Task: estimate the MACE-MPA-0 (machine-learned potential) result for Ge2 La1 Mo2 O16 Y3 in C2 (+3% biaxial strain in the (010) plane).
Answer: mean atomic volume 13.2 Å³ per atom

Task: estimate the r²SCAN result for Pb2 S1 Sn1 Te2 in C2/m.
Answer: formation enthalpy -0.44 eV atom⁻¹

Task: estimate the HSE06 result for Mg2CdZnTe4 in P-4m2.
Answer: mean atomic volume 32.9 Å³ per atom

Q: What does SCAN give for Hg1 Mg1 S2 in P3m1 (at 2 GPa)?
A: The harmonic mean of the directional hole effective masses is 0.380 m₀.

Q: What does PBEsol give for As1 Ge1 Ru2 Sr1 in Cm (remark: doubtful: it relaxed to a cell whose proportions differ from the given one's by over 8%)?
A: The DOS within ~0.4 eV of EF is 0.490 states/eV per atom and the total energy with respect to the I4mm-ordered phase is 4.927 meV/atom.

Q: What does PBEsol give for NaAg2YCl6 in R3?
A: The formation enthalpy is -1.49 eV atom⁻¹.

Task: estimate the HSE06 result for Co2 Ir1 Ni1 in P4/mmm (remark: doubtful: it includes the strain energy of another functional's geometry).
Answer: formation enthalpy -0.14 eV atom⁻¹

Q: What does rVV10 give for MnSeTe in P3m1?
A: The DOS within ~0.2 eV of EF is 0.473 states/eV per atom, the average Fermi velocity is 3.747 10⁵ m/s, the spin polarization near the Fermi level is 31.55 %, the modulus of rigidity (Hill average) is 15.30 GPa, the Young's modulus (Voigt–Reuss–Hill average) is 40.47 GPa and the elastic stiffness coefficient c11 is 79.41 GPa.

Q: What does TM give for Ag6 Al1 Co1 in P4/mmm?
A: The DOS within ~0.4 eV of EF is 0.391 states/eV per atom and the max. atomic spin moment ms is 1.836 μB.

Task: estimate the LDA result for Nb2GeSe2 in R-3m.
Answer: DOS within ~0.2 eV of EF 0.552 states/eV per atom

Task: estimate the PBEsol result for Ge2 Mn1 in I4/mmm.
Answer: elastic stiffness coefficient c12 122.2 GPa, elastic stiffness coefficient c13 96.27 GPa, elastic stiffness coefficient c33 246.4 GPa, elastic stiffness coefficient c44 109.1 GPa, max. atomic spin moment ms 1.159 μB and νH 0.247

Task: estimate the HSE06+D3 result for Mo3 Se4 Te2 in P3m1 (at 2 GPa).
Answer: volume change -4.737 %